First-principles data

Calculations on IrPdSi2 in P21/m with r2SCAN+SOC yield a DOS within ~0.2 eV of EF of 0.210 states/eV per atom. Calculations on the Y2Sc3(110) surface in I4/mmm (4.8 Å thin film) with HSE yield a DOS within ~0.2 eV of EF of 1.443 states/eV per atom. With vdW-DF3-opt1, we obtain for the TaW2Mo(010) surface in Imm2 (6.7 Å thin film) (remark: doubtful) a DOS within ~0.2 eV of EF of 1.002 states/eV per atom. Calculations on the CoPtNi2Al4(110) surface in P4mm (10.2 Å thin film) with r²SCAN yield a DOS within ~0.2 eV of EF of 0.415 states/eV per atom, a DOS spin polarization near EF of -6.11 % and a largest local magnetic moment (spin contribution) of 1.310 μ_B. With HSE, we obtain for the Sc4Rh2CoPd(10-10) surface in R-3m (6.5 Å thin film) a DOS within ~0.2 eV of EF of 0.422 states/eV per atom. With r2SCAN+SOC, we obtain for the TaNbC2(100) surface in P4/nmm (6.3 Å thin film) a DOS within ~0.2 eV of EF of 0.418 states/eV per atom. With HSE, we obtain for the WMo4Ge10(001) surface in Fmmm (11.7 Å thin film) a DOS within ~0.2 eV of EF of 0.487 states/eV per atom. With GGA-PBEsol, we obtain for the Ta5Mo(100) surface in C2/m (4.9 Å thin film) a DOS within ~0.2 eV of EF of 0.694 states/eV per atom. With r2SCAN+SOC, we obtain for NbPd7 in I4/mmm a DOS within ~0.2 eV of EF of 0.468 states/eV per atom. Calculations on AgCu2Al in Pmmn with PBEsol+D3(BJ) yield a DOS within ~0.2 eV of EF of 0.328 states/eV per atom. With r²SCAN, we obtain for the Zr4RuRh(110) surface in P4/mmm (4.6 Å thin film) a DOS within ~0.2 eV of EF of 1.185 states/eV per atom. Calculations on the (100) surface of V5Ru2 in C2/m (4.6 Å film) with HISS yield a DOS within ~0.2 eV of EF of 0.724 states/eV per atom. Calculations on a slab model of the (001) surface of Mn2Zn5 (approximately 10 Å in thickness, {11-23}-oriented in the parent hexagonal frame, iron in place of the outermost manganese) with GGA-PBEsol yield a DOS within ~0.2 eV of EF of 0.621 states/eV per atom, a DOS spin polarization near EF of -39.23 % and a largest local magnetic moment (spin contribution) of 2.922 μ_B. With OFR2, we obtain for Rh2NiAl3 in P4/mmm a DOS within ~0.2 eV of EF of 0.417 states/eV per atom. With r2SCAN+SOC, we obtain for the La2Rh(11-20) surface in R-3m (10.6 Å thin film) a DOS within ~0.2 eV of EF of 0.925 states/eV per atom. Calculations on VTaCSe2 in P3m1 with HSE06+D3(BJ) yield a DOS within ~0.2 eV of EF of 0.175 states/eV per atom.